Simulation summary

Formula  Space group  Case  Functional  Result  experimental value
orthorhombic Ni4Ti3Ge2Si2  Immm, #71  -  DFT-r2SCAN  formation energy -0.74 eV per atom  -
cubic MoBaO3  -  -  DFT-r2SCAN  lattice constant a 4.039 Å  a = 4.04 Å (perovskite type)
(010)-oriented monoclinic Al2Ga2NP3 surface  Cm, #8  9.1-Å-thick slab  WC  electron affinity 4.36 eV  -
(11-20)-oriented trigonal GaBAs2 surface  P3m1, #156  7.3-Å-thick slab  DFT-PBEsol  electron affinity 4.23 eV  -